Ba2CeReO6 (#12) was studied in r2SCAN+U, where its magnitude of the Re spin magnetic moment with spin-orbit coupling equals 1.20 Bohr magnetons.
Hf2MnRu (#123) was studied in r²SCAN, where its magnitude of the Mn spin magnetic moment with spin-orbit coupling equals 2.83 Bohr magnetons.
Within r²SCAN, MnIr2Al3 (P4/mmm) is found to have a magnitude of the Mn spin magnetic moment with spin-orbit coupling of 3.04 Bohr magnetons.
Within r2SCAN+U, CrUF6 (#12) is found to have a magnitude of the Cr spin magnetic moment with spin-orbit coupling of 3.09 Bohr magnetons, a magnitude of the U spin magnetic moment with spin-orbit coupling of 1.64 Bohr magnetons and a net spin moment with SOC of 5.89 μB per formula unit.
Within r²SCAN, Y4FeSb (C2/c) is found to have a magnitude of the Y spin magnetic moment with spin-orbit coupling of 0.27 Bohr magnetons and a magnitude of the Fe spin magnetic moment with spin-orbit coupling of 2.54 Bohr magnetons.
AgSb2O6 (#12) was studied in r²SCAN, where its magnitude of the Ag spin magnetic moment with spin-orbit coupling equals 0.46 Bohr magnetons.
Within r2SCAN+U, AgCuSbO4 (#74) is found to have a magnitude of the Cu spin magnetic moment with spin-orbit coupling of 0.67 Bohr magnetons and a net spin moment with SOC of 1.00 μB per formula unit.
Within r²SCAN, LiNpF4 (#15) is found to have a magnitude of the Np spin magnetic moment with spin-orbit coupling of 3.37 Bohr magnetons.